Zr3In on amorphous ZrO2 by r2SCAN with HSE06 band edges (remark: a learned potential made the glass; doubtful) → hole Schottky barrier 4.20 eV
Fm-3m Cu(100)/Pm-3m CsPbBr3(100) interface by r2SCAN+rVV10 with HSE06 band edges (remark: this method failed a lab check: a barrier's change between two metals on one substrate) → hole Schottky barrier 0.716 eV
GaN channel with a Be0.8Zr0.2O1.2 dielectric by r2SCAN with hybrid band edges (remark: a learned potential made the glass) → band offset VBM(GaN) − VBM(Be0.8Zr0.2O1.2) 1.52 eV
Au3Co–SiO2 interface by r2SCAN with HSE06 band edges (remark: a learned potential made the glass; doubtful) → hole Schottky barrier 4.38 eV
amorphous AlErO3 on GaN by r2SCAN with hybrid band edges (remark: a learned potential made the glass; 4f levels left out) → band offset VBM(GaN) − VBM(AlErO3) 1.16 eV
Ir3Si–HfO2 interface by r2SCAN with HSE06 band edges (remark: a learned potential made the glass; doubtful) → hole Schottky barrier 3.24 eV
GaN channel with a P0.8La0.2O2.3 dielectric by r2SCAN with hybrid band edges (remark: a learned potential made the glass) → band offset VBM(GaN) − VBM(P0.8La0.2O2.3) 1.31 eV
Al3Sb–Al2O3 interface by r2SCAN with HSE06 band edges (remark: a learned potential made the glass; doubtful) → hole Schottky barrier 4.60 eV
Pb3In–SiO2 interface by r2SCAN with HSE06 band edges (remark: a learned potential made the glass; doubtful) → hole Schottky barrier 5.29 eV
PtSr on amorphous HfO2 by r2SCAN with HSE06 band edges (remark: a learned potential made the glass; doubtful) → hole Schottky barrier 4.43 eV
Nb3Fe–SiO2 interface by r2SCAN with HSE06 band edges (remark: a learned potential made the glass; doubtful) → hole Schottky barrier 5.27 eV
RuTi–ZrO2 interface by r2SCAN with HSE06 band edges (remark: a learned potential made the glass; doubtful) → hole Schottky barrier 4.02 eV
monolayer Bi2Se3 on HfN(100) by r2SCAN+rVV10 with HSE06 band edges (remark: the sheet didn't stay whole; this method failed a lab check: a barrier's change between two contacts, against spectra) → hole Schottky barrier 1.82 eV
Al3W–HfO2 interface by r2SCAN with HSE06 band edges (remark: a learned potential made the glass; doubtful) → hole Schottky barrier 4.42 eV
4H-SiC channel with a Ga2Zr2O7 dielectric by r2SCAN with hybrid band edges (remark: a learned potential made the glass) → band offset VBM(4H-SiC) − VBM(Ga2Zr2O7) 2.28 eV
GaN channel with a Be2Ga2O5 dielectric by r2SCAN with hybrid band edges (remark: a learned potential made the glass) → band offset VBM(GaN) − VBM(Be2Ga2O5) 1.36 eV
AuMo–HfO2 interface by r2SCAN with HSE06 band edges (remark: a learned potential made the glass; doubtful) → hole Schottky barrier 3.56 eV
CaRu–Al2O3 interface by r2SCAN with HSE06 band edges (remark: a learned potential made the glass; doubtful) → hole Schottky barrier 5.08 eV
P4/mmm TiAl(101) on R-3m Ge4As2Te7(0001) by r2SCAN+rVV10 with HSE06 band edges (remark: this method failed a lab check: a barrier's change between two metals on one substrate) → hole Schottky barrier 0.108 eV
IrSi3–HfO2 interface by r2SCAN with HSE06 band edges (remark: a learned potential made the glass; doubtful) → hole Schottky barrier 4.11 eV
W3Nb–HfO2 interface by r2SCAN with HSE06 band edges (remark: a learned potential made the glass; doubtful) → hole Schottky barrier 4.09 eV
ScSr–SiO2 interface by r2SCAN with HSE06 band edges (remark: a learned potential made the glass; doubtful) → hole Schottky barrier 6.30 eV
Fm-3m YSb(100)/Fm-3m PbS(100) interface, coincidence cell 2 by r2SCAN+rVV10 with HSE06 band edges (remark: this method failed a lab check: a barrier's change between two metals on one substrate) → hole Schottky barrier 0.482 eV
NiPt–HfO2 interface by r2SCAN with HSE06 band edges (remark: a learned potential made the glass; doubtful) → hole Schottky barrier 3.05 eV
4H-SiC channel with a Hf2Nb2O9 dielectric by r2SCAN with hybrid band edges (remark: a learned potential made the glass) → band offset VBM(4H-SiC) − VBM(Hf2Nb2O9) 2.25 eV
Sr3Ti–ZrO2 interface by r2SCAN with HSE06 band edges (remark: a learned potential made the glass; doubtful) → hole Schottky barrier 4.36 eV
Ru on amorphous SiO2 by r2SCAN with HSE06 band edges (remark: a learned potential made the glass; doubtful) → hole Schottky barrier 4.82 eV
Pm-3m TbMg(100)/Pnma CsPbBr3(010) interface by r2SCAN+rVV10 with HSE06 band edges (remark: this method failed a lab check: a barrier's change between two metals on one substrate; 4f levels left out) → hole Schottky barrier 0.800 eV
GaLa–HfO2 interface by r2SCAN with HSE06 band edges (remark: a learned potential made the glass; doubtful) → hole Schottky barrier 4.63 eV
Fm-3m Au(111) on I4/mmm Bi2O2Te(101), fit 3 by r2SCAN+rVV10 with HSE06 band edges (remark: this method failed a lab check: a barrier's change between two metals on one substrate) → hole Schottky barrier 0.639 eV
Zr3Cu–Al2O3 interface by r2SCAN with HSE06 band edges (remark: a learned potential made the glass; doubtful) → hole Schottky barrier 4.56 eV
Nb3Hf–Al2O3 interface by r2SCAN with HSE06 band edges (remark: a learned potential made the glass; doubtful) → hole Schottky barrier 4.54 eV